DFT results

r²SCAN + a Boltzmann size-effect model run on NiAs-type NiBi, orientation-averaged, single crystal, diffuse surface scattering (p = 0) (remark: not checked against measurements; its bulk resistivity comes from a calculation that missed its lab check) finished: resistivity at 295 K for a film thickness of 5 nm = 19.4 μΩ·cm, resistivity at 295 K for a film thickness of 10 nm = 14.9 μΩ·cm, resistivity at 295 K for a film thickness of 20 nm = 12.5 μΩ·cm, resistivity at 295 K for a film thickness of 50 nm = 11.1 μΩ·cm
B2GP-PLYP-D3(BJ)//ωB97X-D3(BJ) run on removal of one bromine atom from an isolated NBr3 molecule to leave NBr2 (remark: not checked against measurements) finished: energy required to break the bond at T = 0 K = 1.17 eV
HSE06 on r²SCAN geometries run on In-Ga-Zn oxide (amorphous, 1:1:2 metal atomic ratio), O atom (neighbours Zn at 2.00 Å (which has 5 O), Zn at 2.05 Å (4 O), In at 2.10 Å (5 O), In at 2.12 Å (5 O); H at 2.23 Å; 2.23 Å from the defect) at interstitial H (charge -1; as H on metal; nearest metals Ga at 1.6 Å, Zn at 1.9 Å, Zn at 2.3 Å, In at 3.0 Å and Zn at 3.2 Å) (remark: such values missed their lab check; a learned potential made the glass; usually not the lowest form at this charge; includes a lasting rearrangement of the glass) finished: ¹⁷O C_Q = 3.33 MHz, quadrupolar asymmetry = 0.25
ωB97M-V//ωB97X-D3(BJ) run on GeFCl⁻ + Cl dissociation channel of isolated GeFCl2⁻ (remark: not checked against measurements) finished: fragmentation energy at 0 K = 4.52 eV
r2SCAN run on amorphous phase of InGaZnO4 (270 K/ps quench), Ga atom (bonded to 4 O at 1.80 to 1.89 Å), defect-free, melt-quenched sample 6 (remark: such values missed their lab check; a learned potential made the glass) finished: ⁷¹Ga NMR quadrupolar coupling parameter C_Q = 21.0 MHz, quadrupolar asymmetry = 0.63
vdW-DF2 run on dicobalt hexacarbonyl tert-butylacetylene adsorbed on Mo(110), with half a layer of O in threefold hollows (2×1), coverage 0.55 per nm², reacted: 1 of its O on 2 Mo, 1 of its Co on 2 Mo, rearranged, and in the adsorbate 1 Co-C bond opened and 1 C-C and 1 Co-C bonds formed (remark: not checked against measurements; other products may be lower) finished: reactive adsorption energy relative to the gas-phase molecule (negative = exothermic) = -0.50 eV
ωB97M-V//ωB97X-D3(BJ) run on gas-phase dissociation InEt2Cl⁺ → InEtCl⁺ + C2H5 (remark: not checked against measurements) finished: fragmentation energy at 0 K = 0.90 eV
PBEsol on r²SCAN geometries run on Al atom dissolved interstitially in amorphous Na2Si2O5, total charge +1, E_F halfway between the band edges, sample mean over cells with the metal at each cell's lowest-energy site (remark: not checked against measurements; a learned potential made the glass; charge or spin leaves the guest in some cells) finished: formation energy with μ_Al = E(bulk Al) = -1.34 eV, E_sol vs. isolated Al atom = -5.15 eV
PBEsol run on rocksalt TaC, B_i, in the most stable geometry along its diffusion pathway (remark: a rival form or path lies close; not checked against measurements) finished: trace of the relaxation volume tensor = 7.3 Å^3
ωB97M-V//ωB97X-D3(BJ) run on gaseous WCl3Br2⁺, cation of: dibromotrichlorotungsten finished: ground state multiplicity M = 1
r²SCAN on r²SCAN+rVV10 geometries run on clean RuAl(110) slab, reacted SiH3Cl (split into SiH (on Ru), 2 × H (on Ru) and Cl (on Al and Ru)), coverage = 1.00/nm2 (remark: other products may be lower) finished: electron work function (EWF) with adsorbate = 4.74 eV
r²SCAN-D4//ωB97X-D3(BJ) run on gas-phase dissociative electron attachment e⁻ + NiCp → Ni + Cp⁻ (remark: not checked against measurements; an electronic state is unsure) finished: thermochemical threshold at 0 K = 1.07 eV
r²SCAN+rVV10//rev-vdW-DF2 run on SiHCl3* dissociation into SiCl3* and H* on the Si-terminated (112) surface of tetragonal MoSi2 with 12.1 preadsorbed O atoms per nm², surface cell area 1.24 nm² (remark: the same calculation in rev-vdW-DF2 missed its lab check on clean surfaces' barriers; the surface itself rearranges; the layer has a lower arrangement that the search missed; may include a further rebuilding of the surface; only an estimate, as no saddle converged) finished: forward barrier E_a,fwd, referenced to the adsorbed reactant = 0.92 eV
r²SCAN-D4//ωB97X-D3(BJ) run on removal of one oxygen atom from an isolated Ru(O)H molecule to leave RuH (remark: not checked against measurements) finished: energy required to break the bond at T = 0 K = 5.35 eV
r²SCAN+rVV10 run on α-cristobalite SiO2(101) with 4.9 single silanols per nm², gain peak (mostly the C-O stretch of CO bonded to Mo; the 2nd highest in wavenumber of 4 such) in the infrared difference spectrum (after less before, reacting groups only, field normal to the surface, 20 cm-1 line width) of the step Mo(CO)6 → Mo(CO)5* + CO, 1.6 nm² cell (remark: not checked against measurements; the product may have lower forms) finished: per-cell gain in infrared absorption intensity, given as that of one equally tall line = 390 km/mol
PBEsol run on Si0.5Ge0.5(100)-(2×1), with one H on each dimer atom, band of the bend of GeH bonded to two Ge and Si (2 modes per cell) at the reacting site after the step Si-H* + Hf(NMe2)4 → Si-Hf(NMe2)3* + HNMe2, 1.2 nm² cell (remark: one random arrangement of the alloy; the product may have lower forms) finished: intensity-weighted mean harmonic frequency = 550 cm-1
HSE06+D3(BJ)//r²SCAN+rVV10 run on cluster of 6 Mg atoms on a WSe2 monolayer, lowest total energy among the structures sampled, no cluster-surface reaction (remark: the same calculation in r2SCAN+rVV10 missed its lab check; rests on an intact structure that is metastable against reacting with the surface; the program warned about an electronic state) finished: energy gain per atom on clustering of isolated adatoms (positive if clustering is favorable) = 0.47 eV
r2SCAN run on In-Ga-Zn oxide (amorphous, 2:1:2 metal atomic ratio), O atom (bonded to 2 In and 1 Zn; 3.80 Å from the defect) at interstitial H (charge -1; as a hydroxyl; nearest metals In at 2.6 Å, Zn at 2.7 Å, In at 2.7 Å, In at 2.7 Å and In at 2.8 Å) (remark: such values missed their lab check; a learned potential made the glass; it may ionize in a larger cell; metals trap two of the electrons, and in HSE06 such forms are almost never as stable as charge +1; includes a lasting rearrangement of the glass; the sign means little, as η is near 1) finished: ¹⁷O C_Q = -4.56 MHz, quadrupolar asymmetry = 0.95
r²SCAN+rVV10 run on amorphous Si3N4 with areal densities of 4.3 × 10¹⁴ NH2/cm² and 4.3 × 10¹⁴ NH/cm², surface N atom (bonded to H and Si, and to C of the adsorbate; 0.3 Å below the adsorbate-free surface's top heavy atom) beside reacted W(CO)6 (inserted into a surface Si-N bond), coverage = 0.86/nm2 (remark: one small patch, and a learned potential made the glass; the surface is metastable, as it has a lower form; other products may be lower) finished: bond distance R(N–H) = 1.01 Å, bond distance R(N–Si) = 1.79 Å, bond length between surface N and adsorbate C = 1.33 Å
ωB97M-V//ωB97X-D3(BJ) run on gaseous Al(tBu)3, name: tris(tert-butyl)aluminium finished: cation relaxation energy (E_relaxed − E_neutral geometry) = -0.73 eV
r2SCAN run on amorphous In-Ga-Zn oxide (In:Ga:Zn = 2:1:1), In atom (bonded to 5 O; 3.13 Å from the defect) at an O vacancy (charge 0; the missing O was bonded to 3 In; nearest metals In at 1.7 Å, In at 1.9 Å, In at 2.3 Å, In at 3.1 Å and Ga at 3.3 Å) (remark: such values missed their lab check, which had only other elements; a learned potential made the glass) finished: ¹¹⁵In NQCC (C_Q) = 94 MHz, quadrupolar asymmetry = 0.58
transition-state theory on optB88-vdW//r²SCAN+rVV10 run on bare Ru(0001), reaction Hf(NEtMe)4 → Hf(NEtMe)3* + NEtMe* (Hf(NEtMe)4 = tetrakis(ethylmethylamido)hafnium), 1.01 nm² cell, gas at 10 Pa (remark: r2SCAN+rVV10 missed its lab check on sticking probabilities; crowded by its periodic images; the product can fall back, so it assumes a further step that takes 1 s; with estimated vibrations) finished: log10 of the net rate per site in s⁻¹ at 150 °C, for this reaction in the absence of competing ones = -7.2, log10 of the net rate per site in s⁻¹ at 250 °C, for this reaction in the absence of competing ones = -5.9, log10 of the net rate per site in s⁻¹ at 350 °C, for this reaction in the absence of competing ones = -5.0, log10 of the net rate per site in s⁻¹ at 450 °C, for this reaction in the absence of competing ones = -4.3
transition-state theory on rev-vdW-DF2//r²SCAN+rVV10 run on bare Cu(111), reaction C4H10O3P* → C4H9* + HO3P* at a full inhibitor layer of butylphosphonic acid (bound by BuPO3H2 → PC4H10O3* + ½ H2; 5.4 per nm²), 1.48 nm² cell (remark: r2SCAN+rVV10 missed its lab check on layers' densities and losses; a higher saddle may lie on the way; a surface atom is also pulled from its site; other bonds change too; with estimated vibrations) finished: log10 of the forward rate constant in s⁻¹ at 250 °C = -12.5
r²SCAN+rVV10 run on Li-B co-doped wurtzite ZnO with 16.7% Li and 16.7% B on the cation sites, fully relaxed, single Zn32Li8B8O48 SQS finished: effective number of nearest neighbors of Zn = 3.8, average bond length of Zn = 1.955 Å, effective number of nearest neighbors of Li = 3.5, average bond length of Li = 1.911 Å, effective number of nearest neighbors of B = 3.1, average bond length of B = 1.407 Å
ωB97M-V/C-PCM//B3LYP-D4 with no outer waters and a literature proton hydration energy run on solution-phase equilibrium [CuO(H2O)4]⁺ ⇄ [Cu(OH)3(H2O)] + H⁺ + H2O (solvent: water) (remark: the same calculation in ωB97M-V/SMD missed its lab check) finished: acidity constant pK_a at 25 °C = 0.8
HSE06+rVV10 on r²SCAN+rVV10 geometries run on Cu adatom on free-standing graphene with a divacancy having 4 edge C atoms substituted by N (remark: the same calculation in r2SCAN+rVV10 missed its lab check) finished: E_bind at the most favourable binding site, free-atom reference, positive when bound = 5.55 eV, most favorable site energy, adatom on the perfect sheet as reference = -5.30 eV
a collision-limit estimate on PBE0-D3(BJ) run on the gas-phase reaction Hf(OMe)4(NMe3) → Hf(OMe)4 + NMe3 (remark: not checked against measurements) finished: log10(k∞,max/s⁻¹) at 200 °C = 11.1, log10(k∞,max/s⁻¹) at 300 °C = 12.3, log10(k∞,max/s⁻¹) at 400 °C = 13.1
optB86b-vdW on r²SCAN geometries run on Ti5Si3 (P63/mcm), Pt on Si's site, rich limits set by the pure elements or spontaneous vacancies, ignoring other compounds (remark: not checked against measurements; a lower electronic state may exist) finished: Pt impurity formation energy in the Ti-rich limit, referenced to bulk Pt = -1.59 eV, Pt impurity formation energy in the Si-rich limit, referenced to bulk Pt = 0.48 eV
HSE06 on r²SCAN+rVV10 geometries run on tetragonal P42/nmc HfO2 with Si substituting 12.5% of the cations, fully relaxed, single Hf28Si4O64 SQS (remark: not checked against measurements; the tetragonal cell is distorted, and is tetragonal only on average) finished: calculated band gap E_g (counting any defect levels) = 5.7 eV
LAK on r²SCAN geometries run on In-Ga-Zn oxide (amorphous, 5:1:6 metal atomic ratio), O atom (bonded to 2 In and 1 Zn at 1.90 to 2.16 Å), defect-free, melt-quenched sample 2 (remark: such values missed their lab check; a learned potential made the glass) finished: ¹⁷O C_Q = 2.95 MHz
PBEsol (partly with r²SCAN force constants) + T-matrix and Boltzmann transport run on c-In2O3, Ti_In, C2 site of the In sublattice, net charge +1, 1x10^20 defects per cm^3, ignoring scattering by free electrons and holes (remark: the same calculation in r2SCAN missed its lab check on dopants that give free carriers) finished: average phonon-defect relaxation rate 1/τ at 0.5 THz, mass mismatch only = 0.0057 ns⁻¹, average phonon-defect relaxation rate 1/τ at 1 THz, mass mismatch only = 0.087 ns⁻¹, average phonon-defect relaxation rate 1/τ at 1.5 THz, mass mismatch only = 0.43 ns⁻¹, average phonon-defect relaxation rate 1/τ at 2 THz, mass mismatch only = 1.3 ns⁻¹, average phonon-defect relaxation rate 1/τ at 3 THz, mass mismatch only = 6.8 ns⁻¹, average phonon-defect relaxation rate 1/τ at 4 THz, mass mismatch only = 25 ns⁻¹
RPBE-D3//r²SCAN+rVV10 run on SiMe3(OEt) adsorbed on amorphous HfO2 with 6.7 OH per nm², associative (non-dissociative) adsorption at 0.84 nm⁻² (remark: not checked against measurements; one small patch, and a learned potential made the glass) finished: adsorption energy E_ads (negative = exothermic) = -1.16 eV